DFT results

PW91 gives δ-Al3Pd2 a mean atomic volume of 16.5 Å³ per atom.